First-principles data

r2SCAN+rVV10 predicts that the (0001) surface of trigonal In2SbS2 (P-3m1, trigonal) has a surface energy γ of 0.13 J m-2.
r²SCAN predicts that the (011) surface of orthorhombic Ca2CrO4 (Pbam, orthorhombic) has a surface energy γ of 0.72 J m-2.
r²SCAN gives the (010) surface of orthorhombic Zn7CrTa16O48 (Cmmm, orthorhombic) (remark: may be polar) a surface energy γ of 1.15 J m-2.
r²SCAN gives the (010) surface of Mn5O4 (Cm) a surface energy γ of 0.74 J m-2.
r²SCAN gives the (11-1) surface of triclinic Li7TlAg32F40 (P1, triclinic) a surface energy γ of 0.47 J m-2.
r2SCAN+rVV10 predicts that the (100) surface of orthorhombic CdZnPBr (Pna21, orthorhombic) has a surface energy γ of 0.45 J m-2.
r2SCAN+rVV10 predicts that the (101) surface of tetragonal CuInI2 (I-42d, tetragonal) has a surface energy γ of 0.20 J m-2.
r²SCAN gives the (10-14) surface of rhombohedral Mg2TiO3 (R3m, rhombohedral) (remark: may be polar) a surface energy γ of 1.39 J m-2.